TlMnO3 (space group P63cm) was studied in r2SCAN meta-GGA, where its magnetic moment per atom equals 0.80 Bohr magnetons per atom. Li2FeO3 (space group Cmc21) (-2% biaxial strain in the (100) plane) was studied in r2SCAN meta-GGA, where its magnetic moment per atom equals 0.00 Bohr magnetons per atom. Within GGA-PBEsol, LiTiTe2 (space group P-3m1) is found to have a magnetic moment per atom of 0.10 Bohr magnetons per atom. Within GGA-PBE, VPd3Ni2SiGe2 (space group Pm) ((001) plane strained biaxially by +2.4%) is found to have a magnetic moment per atom of 0.14 Bohr magnetons per atom. Within GGA-PBE, K4Mg2Ni6Au (space group R-3m) is found to have a magnetic moment per atom of 0.09 Bohr magnetons per atom. Within DFT-LDA, Fe2Co2Ni3 (space group I4mm) is found to have a magnetic moment per atom of 1.43 Bohr magnetons per atom. FeCoPt (space group P3m1) (constrained to the FeCoNi lattice) was studied in r2SCAN meta-GGA, where its magnetic moment per atom equals 1.55 Bohr magnetons per atom. Mn2VP2O9 (space group I4cm) was studied in r2SCAN meta-GGA, where its magnetic moment per atom equals 0.00 Bohr magnetons per atom.